compound; symmetry; case; functional; remark; substitution energy E_sub [eV]
InCu4Pd; F-43m; Mg_In, on 1 of 4 sublattice sites; r2SCAN+SOC; -; -0.31
YMgGe; I4/mmm; Sn_Ge, on 1 of 10 sublattice sites; r2SCAN+SOC; doubtful: it includes the strain energy of another functional's geometry; 0.38
Y2PTe; P63/mmc; Sc_Y, on 1 of 16 sublattice sites; DFT-HSE06; doubtful: it includes the strain energy of another functional's geometry; 0.56
Co9WNbTa; C2; vanadium substitutional on Nb, on 1 of 4 sublattice sites; DFT-PBEsol; doubtful: it relaxed to a cell whose proportions differ from the given one's by over 8%; 0.09
H2Cd2SO6; C2/c; Zn substituting for Cd, 1 in 8; DFT-r2SCAN; -; -0.28
PtTiS2Se2; Pm; Te_Se (next to 1 Pt and 2 Ti), on 1 of 8 sublattice sites; r2SCAN+rVV10; -; 0.42
Ag3Sc2; I4/mmm; Cd_Ag (next to 9 Ag and 5 Sc), on 1 of 15 sublattice sites; DFT-HSE06; -; 0.08
tetragonal Pt2Si; -; Zn_Pt, on 1 of 16 sublattice sites; DFT-r2SCAN; -; 1.57
Al3Ga2P5; C2; Si_Al (site 2 of 2), on 1 of 9 sublattice sites; DFT-r2SCAN; -; 2.13
CsHS; I4/m; Bi_S, on 1 of 8 sublattice sites; DFT-HSE06; doubtful: it includes the strain energy of another functional's geometry; 3.23
Al3CoTa2; R-3m; W_Ta, on 1 of 8 sublattice sites; DFT-PBEsol; -; 0.38
Hf3Co4Ge2Si2; C2/m; Y substituting for Hf (6-fold site), 1 in 9; MACE-MPA-0 (machine-learned potential); -; -0.09
SnSrO3; R-3c; Pb_Sn, on 1 of 8 sublattice sites; vdW-DF2; -; 2.38
sulphotsumoite (Bi3Te2S); -; Co_Bi (next to 6 Te), on 1 of 18 sublattice sites; PET-OMat-S (machine-learned potential); doubtful: it includes the strain energy of another functional's geometry; 1.21
CuAlTe2; I-42d; Ge substituting for Al, 1 in 8; DFT-PBEsol; -; 1.38
Ga6Y2La; P-31m; Sn_Ga, on 1 of 18 sublattice sites; PET-MAD-S 1.6 (machine-learned potential); -; 0.44
ilmenite-type NbLiO3; -; Se_O, on 1 of 24 sublattice sites; vdW-DF-cx; doubtful: it includes the strain energy of another functional's geometry; 4.80
PaO2; Fm-3m; Nb_Pa, on 1 of 8 sublattice sites; DFT-HSE06; -; 4.01
InCu10La; Pmmm; Pd_Cu (site 3 of 5), on 1 of 20 sublattice sites; DFT-r2SCAN; -; -0.71
SnMgYb; P31m; Ga_Sn (next to 3 Mg and 6 Yb), on 1 of 9 sublattice sites; DFT-r2SCAN; doubtful; 0.49
NiPt2Fe2Mn; P2/m; Al_Pt, on 1 of 16 sublattice sites; DFT-PBEsol; -; -0.28
BaSb; P-62m; K_Ba (site 2 of 2), on 1 of 18 sublattice sites; DFT-HSE06; doubtful: it includes the strain energy of another functional's geometry; 2.14
Al3Cu4Ag; Pmma; Pb_Ag, on 1 of 4 sublattice sites; PET-OMat-S (machine-learned potential); -; 1.75
AcHBrI; R3m; Se_Br, on 1 of 7 sublattice sites; rev-vdW-DF2; -; 2.84